Computed values

simple hexagonal silicon, started as Cmcm by OFR2 -> density of states within about 0.4 eV of the Fermi level 0.390 states/eV per atom, energy relative to the P6/mmm structure 2.35 meV/atom
Ti2CrTe4 (#12), spins parallel by BEEF-vdW -> density of states within about 0.4 eV of the Fermi level 0.729 states/eV per atom, spin polarisation near the Fermi level -2.74 %, largest spin moment on one atom 3.525 μB
CuZn7O8 (#123) by WC -> density of states within about 0.4 eV of the Fermi level 0.129 states/eV per atom, spin polarisation near the Fermi level -10.74 %, largest spin moment on one atom 0.281 μB
ZrPt5Co2 (I4/mmm), spins ferromagnetic by HSE12s -> density of states within about 0.4 eV of the Fermi level 0.287 states/eV per atom, spin polarisation near the Fermi level -1.08 %, largest spin moment on one atom 2.586 μB
WMo2TiSe8 (P3m1), +2.4% uniaxial strain along [11-20] by HSE06+D3(BJ) -> density of states within about 0.4 eV of the Fermi level 0.084 states/eV per atom, energy relative to the unstrained cell 5.986 meV/atom, uniaxial stress, positive in tension 4.068 GPa
Ru3Al3Ti2 (#166) by BEEF-vdW -> density of states within about 0.4 eV of the Fermi level 0.839 states/eV per atom
FeTi2F9 (#164) by TM -> density of states within about 0.4 eV of the Fermi level 0.462 states/eV per atom, spin polarisation near the Fermi level -96.52 %, largest spin moment on one atom 3.717 μB
Ca6SiGe5 (C2) by GAM -> density of states within about 0.4 eV of the Fermi level 0.511 states/eV per atom
Ta5VC6 (#12), on the lattice of VZr5C6 by DFT-LDA -> density of states within about 0.4 eV of the Fermi level 0.461 states/eV per atom
Co9Zr2Hf (#166), -1% biaxial strain in the (0001) plane by DFT (PBEsol) -> density of states within about 0.4 eV of the Fermi level 1.461 states/eV per atom, energy relative to the unstrained cell 3.476 meV/atom, mean in-plane stress, positive in tension -4.712 GPa
Y4SiPTeSe (Imma), C2/m order with 50% unlike pairs by r2SCAN+SOC -> density of states within about 0.4 eV of the Fermi level 0.267 states/eV per atom
SrCaPd2CuGe3 (P1), +2% uniaxial strain along [001], other dimensions held by DFT (PBEsol) -> density of states within about 0.4 eV of the Fermi level 0.577 states/eV per atom, energy relative to the unstrained cell 3.035 meV/atom, uniaxial stress, positive in tension 2.417 GPa